DFT results

| Crystal | Space group | System | Method | Work function [eV] |
|---|---|---|---|---|
| Al2GeS | I-42d | (110) surface, 5.9 Å film | WC | 4.91 |